First-principles data

thallium(I) metavanadate (TlVO3) (space group Pbcm)
functional: r2SCAN meta-GGA
density: 6.05 g/cm³
energy above competing phases: 2 meV/atom
cohesive energy: 5.16 eV/atom
experiment: density = 6.09 g/cm³ (290 K)

Ti2VO4 (space group C2/m), temperature: 300
functional: Boltzmann equation in r2SCAN+U
remark: without scattering by spins
mean lattice thermal conductivity at 300 K by the Boltzmann equation in r2SCAN+U: 18.98 W/(m K)
lattice thermal conductivity in r2SCAN+U at 300 K in the worst direction: 13.91 W/(m K)
ratio of the lattice thermal conductivity in r2SCAN+U at 300 K in the best direction to that in the worst: 1.59

Ca2BiScO6 (space group P21/c)
functional: r2SCAN meta-GGA
shear modulus: 80 GPa
Young's modulus: 204 GPa

SrTi2Nb2O6 (strontium titanium niobium oxide) (space group P4/mmm), (110)-oriented surface
functional: r2SCAN meta-GGA
surface energy: 1.41 J/m2

antimonselite (diantimony triselenide)
functional: a photodiode's simulation (drift-diffusion, with HSE06's gap and AMSET on r2SCAN's bands)
photodiode bandwidth: 1.80 GHz
bandwidth-efficiency product: 1.80 GHz
saturation current density: 662.4 A/cm²
quantum efficiency at 780 nm: 100 %

ZnAg2SiTeSe3 (space group Cm)
functional: r2SCAN meta-GGA
formation energy: -0.37 eV/atom

HgZnSeS (space group R3m)
functional: r2SCAN meta-GGA
shear modulus: 21 GPa
Young's modulus: 56 GPa

tetragonal scheelite bismuth vanadium tetraoxide(001) surface
functional: r2SCAN+rVV10
ionization potential: 7.46 eV